Calculated properties

Task: estimate the the study of adsorption in HSE06 (starting from r2SCAN's structures) result for the (110) surface of TmPd2In in Fm-3m.
Answer: DFT-HSE06 adsorption energy of atomic hydrogen -0.42 eV, DFT-HSE06 adsorption energy of atomic sulfur -2.036 eV and E_ads(H) − E_ads(S) (HSE06) 1.62 eV

Q: What does the study of adsorption in HSE06 (starting from r2SCAN's structures) give for a (110) slab of tetragonal AgGaTe2 (silver gallium telluride) in I-42d, #122 (remark: at this coverage)?
A: The DFT-HSE06 adsorption energy of atomic hydrogen is 0.84 eV.

Q: What does the study of adsorption in HSE06 (starting from r2SCAN's structures) give for a (110) slab of cubic Hf2MoHg in Fm-3m, #225?
A: The DFT-HSE06 adsorption energy of atomic hydrogen is -1.225 eV.

Task: estimate the the study of adsorption in HSE06 (starting from r2SCAN's structures) result for a (102) slab of tetragonal YCuAs2 in P4/nmm, #129.
Answer: DFT-HSE06 adsorption energy of atomic hydrogen -0.26 eV

Task: estimate the the study of adsorption in HSE06 (starting from r2SCAN's structures) result for a (101) slab of orthorhombic MgRuB in Pnma, #62.
Answer: DFT-HSE06 adsorption energy of atomic hydrogen -0.80 eV

Q: What does the study of adsorption in HSE06 (starting from r2SCAN's structures) give for a (100) slab of monoclinic K4Au8Ga in C2/m, #12 (remark: on one of two sides that nearly tie)?
A: The DFT-HSE06 adsorption energy of atomic hydrogen is -0.42 eV.

Q: What does the study of adsorption in HSE06 (starting from r2SCAN's structures) give for a (10-14) slab of rhombohedral TiVC2 in R-3m, #166?
A: The DFT-HSE06 adsorption energy of atomic hydrogen is -0.20 eV, the OH adsorption energy (HSE06) is 0.208 eV and the HSE06-calculated ΔE_H* − ΔE_OH* is -0.41 eV.

Task: estimate the the study of adsorption in HSE06 (starting from r2SCAN+rVV10's structures) result for the (0001) surface of AgBiP2Se6 in R-3.
Answer: DFT-HSE06 adsorption energy of atomic hydrogen 1.21 eV

Task: estimate the the study of adsorption in HSE06 (starting from r2SCAN's structures) result for a (10-110) slab of rhombohedral ordered Hf0.2Zr0.8C in R-3m, #166.
Answer: DFT-HSE06 adsorption energy of atomic hydrogen -0.76 eV, OH adsorption energy (HSE06) 0.082 eV and HSE06-calculated ΔE_H* − ΔE_OH* -0.84 eV

Q: What does the study of adsorption in HSE06 (starting from r2SCAN's structures) give for a (0001) slab of rhombohedral PrZnPO?
A: The DFT-HSE06 adsorption energy of atomic hydrogen is 1.75 eV.

Task: estimate the the study of adsorption in HSE06 (starting from r2SCAN's structures) result for the (10-11) surface of Pd3S2 in R32.
Answer: DFT-HSE06 adsorption energy of atomic hydrogen -0.22 eV, DFT-HSE06 adsorption energy of atomic sulfur 0.224 eV and E_ads(H) − E_ads(S) (HSE06) -0.44 eV

Q: What does the study of adsorption in HSE06 (starting from r2SCAN's structures) give for the (010) surface of Ag3AuCd in P21/m?
A: The DFT-HSE06 adsorption energy of atomic hydrogen is 0.15 eV, the DFT-HSE06 adsorption energy of atomic chlorine is -0.66 eV and the E_ads(H) − E_ads(Cl) (HSE06) is 0.81 eV.

Q: What does the study of adsorption in HSE06 (starting from r2SCAN's structures) give for a (102) slab of tetragonal CaCu4As3 in P4/mmm, #123?
A: The DFT-HSE06 adsorption energy of atomic hydrogen is 0.003 eV, the CO adsorption energy (HSE06) is -0.41 eV and the HSE06-calculated ΔE_H* − ΔE_CO* is 0.41 eV.

Task: estimate the the study of adsorption in HSE06 (starting from r2SCAN's structures) result for a (10-11) slab of C40 tantalum disilicide in P6422, #181.
Answer: DFT-HSE06 adsorption energy of atomic hydrogen -0.195 eV

Q: What does the study of adsorption in HSE06 (starting from r2SCAN's structures) give for a (10-10) slab of hexagonal DyAl3C3 in P63/mmc, #194 (remark: at this coverage)?
A: The DFT-HSE06 adsorption energy of atomic hydrogen is -0.57 eV.

Task: estimate the the study of adsorption in HSE06 (starting from r2SCAN's structures) result for a (110) slab of cubic TiW3 in Fm-3m, #225.
Answer: DFT-HSE06 adsorption energy of atomic hydrogen -1.17 eV

Task: estimate the the study of adsorption in HSE06 (starting from r2SCAN's structures) result for a (31-1) slab of monoclinic Sm2W2C3 in C2/m, #12.
Answer: DFT-HSE06 adsorption energy of atomic hydrogen -1.16 eV

Task: estimate the the study of adsorption in HSE06 (starting from r2SCAN's structures) result for the (110) surface of NiPdSi2 in Pmc21.
Answer: DFT-HSE06 adsorption energy of atomic hydrogen -0.692 eV, CO adsorption energy (HSE06) -0.77 eV and HSE06-calculated ΔE_H* − ΔE_CO* 0.07 eV

Q: What does the study of adsorption in HSE06 (starting from r2SCAN's structures) give for a (0001) slab of rhombohedral La6WO12 in R-3, #148?
A: The DFT-HSE06 adsorption energy of atomic hydrogen is 0.33 eV.

Task: estimate the the study of adsorption in HSE06 (starting from r2SCAN's structures) result for the (101) surface of LaCu3 in Pnma.
Answer: DFT-HSE06 adsorption energy of atomic hydrogen -0.481 eV

Task: estimate the the study of adsorption in HSE06 (starting from r2SCAN's structures) result for the (111) surface of Pd7Ge in Fm-3m (remark: on one of two sides that nearly tie).
Answer: DFT-HSE06 adsorption energy of atomic hydrogen -0.73 eV and E_ads(H) − E_ads(S) (HSE06) 0.77 eV

Task: estimate the the study of adsorption in HSE06 (starting from r2SCAN's structures) result for a (110) slab of tetragonal Nb21S8 in I4/m, #87.
Answer: DFT-HSE06 adsorption energy of atomic hydrogen -1.38 eV

Task: estimate the the study of adsorption in HSE06 (starting from r2SCAN's structures) result for the (10-12) surface of ScHf2N3 in P-3m1.
Answer: DFT-HSE06 adsorption energy of atomic hydrogen -0.60 eV

Task: estimate the the study of adsorption in HSE06 (starting from r2SCAN's structures) result for the (131) surface of Mo5B6 in Cmmm.
Answer: DFT-HSE06 adsorption energy of atomic hydrogen -0.40 eV